Computed values

| formula | symmetry | theory | lowest q = 0 optical phonon frequency ν_opt (minus sign if imaginary) [cm⁻¹] |
|---|---|---|---|
| CaMgZnN2 | P2/c | MACE-MPA-0 (machine-learned potential) | 93.51 |